First-principles data

[DFT-HSE06] orthorhombic Pb7S5SeTe (#44), neutral native Se interstitial (Se_i), 28-atom cell, chemical potentials of the pure elements (remark: doubtful: it includes the strain energy of another functional's geometry): formation energy = 1.5 eV
[DFT-HSE06] Th2S3-type dititanium trioxide (#62), substitutional Hf on the Ti site (Hf_Ti) (site 2 of 2), 12.5% Hf doping: a = 7.860 angstrom, cell length b = 2.860 angstrom, lattice parameter c = 8.140 angstrom, mean dopant-site bond length (CN = 7) = 2.137 angstrom, volumetric strain based on volume per atom = 2.943 %
[DFT-r2SCAN] hexagonal La3Rh2PtSn3(10-10) slab (#189), t_film = 6.5 Å: vacuum work function = 2.5 eV
[DFT-HSE06] hexagonal Mn4AlC2As (#187), substitutional P on the As site (P_As), sublattice concentration 1/4: N(E) within ~0.4 eV of EF = 0.336 states/eV per atom, spin polarization near the Fermi level = -4.02 %, net spin magnetic moment per cell = 47.57 μ_B, max. atomic spin moment ms = 3.324 μ_B
[rVV10] trigonal TiSn3NbS10 (#156), neutral antisite S on the Sn sublattice (S_Sn) (site 1 of 3), 45-atom cell, chemical potentials of the pure elements: formation energy = 2.4 eV
[rVV10] monoclinic RhTeBr (#11), atomically thin sheet, 2-layer (remark: doubtful): hole conductivity effective mass (directional harmonic mean) = 0.307 m₀
[DFT-PBEsol] Mo4Cr5 (I4/mmm): wavenumber of the lowest-lying optical phonon at the Brillouin zone centre (negative if imaginary) = 150.4 cm-1
[DFT-HSE06] trigonal Pb2CdSTe2(10-10) slab (#164), t_film = 11.3 Å: surface energy σ = 0.3 J/m2
[r2SCAN+rVV10] tetragonal Sr2IrNiO6(100) slab (#87), t_film = 10.9 Å (remark: doubtful: the gap is so narrow that the bands may be crossed or inverted): theoretical bandgap = 0.1 eV
[DFT-r2SCAN] tetragonal SrPd2GaSi (#129), neutral Si vacancy defect (Vac_Si), 40-atom cell, chemical potentials of the pure elements: formation energy = 1.4 eV
[DFT-PBEsol] monoclinic Cu2HgGeSe2Te2 (#5), substitutional In on the Hg site (In_Hg), sublattice concentration 1/4: energy of substitution = -0.1 eV
[r2SCAN+SOC] LaAlGe2 (Cmcm), (001) surface, 11.8 Å film: N(E) within ~0.2 eV of EF = 0.400 states/eV per atom
[DD-r2SCANH] 2H-copper aluminum dioxide (#194), substitutional Br on the O site (Br_O), sublattice concentration 1/16 (remark: doubtful: the k-mesh, or the interpolation on it, may be too coarse): theoretical maximum bandgap in the neighbourhood of the Fermi energy = 1.811 eV, net spin magnetic moment per cell = 0.500 μ_B, max. atomic spin moment ms = 0.136 μ_B
[DFT-r2SCAN] tetragonal Sr2Au7Zn (#115), neutral Au vacancy defect (Vac_Au) (site 4 of 5), 30-atom supercell: average outward displacement of the defect's nearest neighbors = -0.222 angstrom, maximum atomic displacement in the host lattice = 0.700 angstrom
[HSE06+D3(BJ)] NbW3S7Te (P3m1), neutral S vacancy (site 1 of 7), 36-atom cell, from the pure elements (remark: doubtful: it includes the strain energy of another functional's geometry): formation energy = 4.4 eV
[DFT-r2SCAN] hexagonal Ba3CrN3 (#176), substitutional O on the N site (O_N), sublattice concentration 1/12: a = 8.299 angstrom, lattice parameter c = 5.459 angstrom, mean distance between the dopant and the closest atom = 1.866 angstrom, volumetric strain based on volume per atom = -0.878 %